Calculated properties

crystal & space group & method & magnetic moment [Bohr magnetons per atom] \\
\hline
Cd$_{3}$Si$_{8}$C$_{8}$ & P3m1 & PBEsol & 0.00 \\